At the r2SCAN level, the (100) facet of Y₃MgO (Pm-3m, no. 221) shows an adsorption energy of intact H₂ (r²SCAN) of -0.31 eV.

At the r2SCAN level, the (010) surface of CuAsO4 (C2/c) shows an adsorption energy of intact H₂ (r²SCAN) of -0.06 eV.

According to r2SCAN, the (10-10) facet of Sc₅MgIn₃ (P6₃/mcm, no. 193) has an adsorption energy of intact H₂ (r²SCAN) of -0.24 eV.

According to r2SCAN, the (10-14) facet of Y₂AsS (R-3m, no. 166) has an adsorption energy of intact H₂ (r²SCAN) of -0.18 eV.

At the r2SCAN level, the (010) surface of ZrCuSn (Pnma) shows an adsorption energy of intact H₂ (r²SCAN) of -0.39 eV.

According to r2SCAN, the (112) surface of NdGaSi (I41md) has an adsorption energy of intact H₂ (r²SCAN) of -0.18 eV.

At the r2SCAN level, the (10-12) facet of ZrBeSi (P6₃/mmc, no. 194) shows an adsorption energy of intact H₂ (r²SCAN) of -0.50 eV.

At the r2SCAN level, the (110) facet of thortveitite-type copper diarsenate shows an adsorption energy of intact H₂ (r²SCAN) of -0.15 eV.